When a germanium atom occupying a silicon lattice site in RhLaSi (space group No. 198) (1 in 8) is calculated with DFT-HSE06 (remark: doubtful: it includes the strain energy of another functional's geometry), the substitution energy E_sub is 0.25 eV.
We ran optB86b-vdW on an antimony atom occupying a manganese lattice site in MnZnY2O6 (space group No. 12) (1 in 4) and found that its calculated energy gap between occupied and unoccupied states is 0.151 eV.
We ran DFT-r2SCAN on a neutral tin-site vacancy in SnAuAgBaSe4 (space group No. 5) (32-atom cell) and found that its largest on-site spin moment is 0.269 μ_B.
We ran DFT-r2SCAN on the (001) face of AlV8Ge2 (space group No. 12) (5.6 Å film) (remark: doubtful: a missing or small moment may come from starting with too little spin, or none) and found that its workfunction is 3.65 eV.
When the (001) surface of InNiO3 (space group Pnma) (5.1 Å film) is calculated with DFT-HSE06, the total magnetic moment per atom is 0.20 μ_B/atom.
We ran BLYP on the (11-20) face of Ga2ZnAu2La (space group No. 164) (8.8 Å film) and found that its workfunction is 3.36 eV.
When PtCaGe (space group No. 198) is calculated with DFT-r2SCAN, the calculated VBM–CBM gap is 0.00 eV.
We ran DFT-r2SCAN on a neutral Zn vacancy (13-fold site) in NiAg2Zn5 (space group I4/mmm) (32-atom cell) and found that its average displacement of first-nearest-neighbor atoms away from the defect site is -0.196 Å and its maximum host-atom displacement is 2.218 Å.
We ran DFT-HSE06 on the (010) face of GaIn4As4Sb (space group No. 44) (8.6 Å film) and found that its calculated VBM–CBM gap is 1.19 eV.
We ran SevenNet-0 (machine-learned potential) on a neutral V vacancy in VTe4 (space group Cccm) (30-atom cell, V-rich) and found that its formation enthalpy is 1.10 eV.
We ran DFT-PBEsol on CaRu2O6 (space group P-31m) and found that its lowest ω_opt(Γ) (< 0 if imaginary) is 146.3 cm-1.
We ran PET-OMat-S+D3(BJ) (machine-learned potential) on a sulfur atom occupying a bromine lattice site in BaH5O3Br (space group No. 129) (1 in 4) and found that its substitution energy E_sub is 2.70 eV.
When V3TiO8 (space group No. 6) is calculated with r2SCAN+rVV10, the largest on-site spin moment is 0.839 μ_B.
When PbSn3Zn2Ba3 (space group No. 8) is calculated with PET-OMAD-S (machine-learned potential), the transverse elastic wave velocity in the polycrystal is 1.900 km s⁻¹ and the Debye temperature derived from elastic moduli is 197.1 K.
When a neutral N interstitial in MoIr6Rh (space group P-6m2) (24-atom cell, from the pure elements) is calculated with DFT-r2SCAN (remark: doubtful), the formation enthalpy is 2.48 eV.
We ran SevenNet-l3i5 (machine-learned potential) on CrW3V4 (space group No. 123) and found that its shear modulus (VRH average) is 47.12 GPa, its VRH-averaged elastic modulus E is 133.1 GPa, its c11 is 310.6 GPa, its c12 is 208.9 GPa, its c13 is 225.4 GPa and its c33 is 348.1 GPa.
We ran DFT-HSE06 on a thin film exposing the (100) face of GaSb (about 14 Å thick, with Bi for the outermost Sb) (remark: doubtful) and found that its workfunction is 4.22 eV.
We ran HSE12 on the (100) surface of Ta5Mo (space group C2/m) (4.9 Å film) and found that its density of states N(E) averaged over approximately EF ± 0.2 eV is 0.327 states/eV per atom.
When neutral aluminum on the indium site in AlGa4In2Sb7 (space group No. 44) (28-atom cell, from the pure elements) is calculated with DFT-PBEsol, the formation enthalpy is -0.12 eV.
When a (10-11) film of FeSn (about 8 Å thick, with In for the outermost Sn) is calculated with DFT-r2SCAN, the density of states N(E) averaged over approximately EF ± 0.2 eV is 0.514 states/eV per atom, the spin polarization near the Fermi level is -30.78 % and the largest on-site spin moment is 2.921 μ_B.
When a silicon atom occupying a molybdenum lattice site in Ga2Mo2C (space group No. 194) (1 in 16) is calculated with DFT-PBEsol, the density of states N(E) averaged over approximately EF ± 0.4 eV is 0.439 states/eV per atom.
When a neutral Bi vacancy in ScZrBi (space group I4/mmm) (30-atom cell) is calculated with DFT-HSE06, the density of states N(E) averaged over approximately EF ± 0.4 eV is 0.831 states/eV per atom.
We ran DFT-r2SCAN on a tin atom occupying a silicon lattice site in Pd6Ca2Si (space group No. 166) (1 in 4) and found that its substitution energy E_sub is 1.41 eV.
When Co2SrSb2 (space group No. 139) is calculated with HISS, the total magnetic moment per atom is 0.70 μ_B/atom.
When a neutral barium-site vacancy (8-fold site) in Ba5Ge2Bi (space group No. 140) (32-atom cell, from the pure elements) is calculated with DFT-HSE06 (remark: doubtful: it includes the strain energy of another functional's geometry), the formation enthalpy is 1.23 eV.
We ran DFT-HSE06 on Zn3Cd2SSe4 (space group No. 5) and found that its a-axis length is 12.99 Å, its unit-cell parameter b is 5.833 Å, its lattice parameter c is 9.153 Å, its D_calc is 5.184 g/cm^3, its mean NN distance is 2.454 Å and its cell angle beta (conventional cell) is 134.7 degrees.
When Pd2HfZr (space group No. 65) is calculated with DFT-r2SCAN, the bulk modulus is 146 GPa.
We ran HISS on a selenium atom occupying a sulfur lattice site in a sheet of ZnYPS (1 in 8) and found that its calculated maximum bandgap in the neighbourhood of the Fermi energy is 2.164 eV and its calculated energy gap between occupied and unoccupied states is 2.164 eV.
When the (101) surface of TaPt (space group P4/mmm) (9.2 Å film) is calculated with DFT-PBEsol, the density of states N(E) averaged over approximately EF ± 0.2 eV is 0.752 states/eV per atom.
When Al substituting for Pd in Fr2PdF4 (space group P4/mmm) (1 in 4) is calculated with DFT-r2SCAN (remark: doubtful: the cell's symmetry or starting geometry may have kept it from a lower structure), the a-axis length is 6.760 Å, the lattice parameter c is 4.035 Å, the mean distance between the dopant and its 4 nearest neighbours is 1.724 Å and the change in cell volume per atom is 0.583 %.
When a neutral tin interstitial in Sn2In4Au3 (space group No. 164) (36-atom cell) is calculated with AM05, the density of states N(E) averaged over approximately EF ± 0.4 eV is 0.360 states/eV per atom.
When a sheet of ZrS2Br2 (space group P-1) (1 layer) is calculated with rev-vdW-DF2, the CBM depth below vacuum is 4.77 eV.